{"formula": "orthorhombic KGe3AsP2", "sg": "Pmc2_1, no. 26", "xc": "r²SCAN+rVV10", "distance between the nearest germanium and phosphorus atoms [Å]": 2.31, "distance between the nearest germanium and arsenic atoms [Å]": 2.44, "distance between the nearest potassium and phosphorus atoms [Å]": 3.23}
{"formula": "monoclinic AmRb2Br6", "sg": "C2/m, no. 12", "xc": "r²SCAN+rVV10", "magnetic moment per atom [μB per atom]": 0.56}
{"formula": "KNaCl2", "sg": "R-3m", "xc": "r²SCAN+rVV10", "density of states effective mass for electrons [m_e]": 0.43, "electron effective density of states (Nc) at room temperature [cm^-3]": 7e+18, "energy distance from the lowest conduction band to the next [eV]": 2.02, "effective hole mass [m_e]": 3.8, "hole density-of-states effective mass [m_e]": 5.6, "valence band effective density of states Nv at room temperature [cm^-3]": 3.3e+20}
{"formula": "monoclinic ZnAg6Mg3", "sg": "P2_1/m, no. 11", "xc": "r²SCAN", "distance between the nearest silver and zinc atoms [Å]": 2.69, "distance between the nearest magnesium and silver atoms [Å]": 2.76, "minimum Ag–Ag interatomic distance [Å]": 2.82}